DFT results

We ran r²SCAN on ordered HfGa₀.₅Al₀.₅ (No. 123) and found that its rigidity modulus is 68 GPa and its modulus of elasticity in tension is 171 GPa.